orthorhombic V2C; r2SCAN meta-GGA; formation energy from the elements: -0.56 eV atom⁻¹; vs observed: V2C (phase not stated): formation enthalpy -147.5 kJ/mol (298 K)
CdAg4Si2Te7 [#5]; r2SCAN meta-GGA; calculated electronic band gap: 0.76 eV
YSbTe4 [P4mm]; optB86b-vdW; mean atomic volume: 31.4 Å³ per atom
Ir3RuO8 [#71]; r2SCAN meta-GGA; hyperbolic window width ΔE: 0.00 eV; chroma in the L*a*b* color space: 22; CIE L*: 52; CIELAB a*: 21; CIELAB yellow-blue coordinate b*: 8; minimum plasma energy over polarizations: 2.59 eV